Simulation summary

Task: estimate the SevenNet-0 (machine-learned potential) result for NbRh3In2 (P4/mmm) (remark: doubtful: it relaxed to a cell whose proportions differ from the given one's by over 8%).
Answer: energy of formation -0.44 eV per atom

Task: estimate the MACE-MPA-0+D3(BJ) (machine-learned potential) result for triclinic Mo₄Se₅STe₂ (P1, No. 1).
Answer: energy of formation -0.61 eV per atom

Q: What does r²SCAN give for Nb6Mn4CoPd (I4/mmm)?
A: The energy of formation is 0.05 eV per atom.

Q: What does GGA-PBEsol give for tetragonal Zn₂GeSiN₄ (I4̄2m, No. 121)?
A: The energy of formation is -0.56 eV per atom.

Task: estimate the TM result for triclinic Sc₄In₃GaO₁₂ (P1̄, No. 2).
Answer: energy of formation -2.61 eV per atom

Q: What does GGA-PBEsol give for trigonal V₃Mo₃Al₂C₄ (P3m1, No. 156)?
A: The energy of formation is -0.33 eV per atom.

Task: estimate the optPBE-vdW result for MgLaSn2 (P4/mmm).
Answer: energy of formation -0.55 eV per atom

Task: estimate the LDA result for MnPd5 (Cmmm) (remark: doubtful: it includes the strain energy of another functional's geometry).
Answer: energy of formation -0.03 eV per atom

Task: estimate the PBEsol+D3(BJ) result for tetragonal AgBS₂ (I4̄2d, No. 122) (remark: doubtful: it includes the strain energy of another functional's geometry).
Answer: energy of formation -0.43 eV per atom

Q: What does GGA-PBEsol give for tetragonal CuGa₃P₂Te₂ (P4̄m2, No. 115)?
A: The energy of formation is -0.28 eV per atom.

Q: What does optB88-vdW give for tetragonal Ta₂MoGa (P4/mmm, No. 123)?
A: The energy of formation is -0.12 eV per atom.

Task: estimate the SCAN result for KMgAgTe2 (I-4m2) (remark: doubtful: it includes the strain energy of another functional's geometry).
Answer: energy of formation -0.85 eV per atom

Q: What does r²SCAN give for hexagonal NiPdP (P6̄2m, No. 189)?
A: The energy of formation is -0.29 eV per atom.

Task: estimate the GGA-PBEsol result for trigonal KInW₂O₈ (potassium indium tungstate) (P3̄m1, No. 164).
Answer: energy of formation -2.08 eV per atom

Task: estimate the PET-OMAD-S (machine-learned potential) result for tetragonal In₂Se₅ (I4/m, No. 87).
Answer: energy of formation -0.33 eV per atom

Q: What does AM05 give for tetragonal NbCu₃ (I4/mmm, No. 139) (remark: doubtful: it includes the strain energy of another functional's geometry)?
A: The energy of formation is 0.08 eV per atom.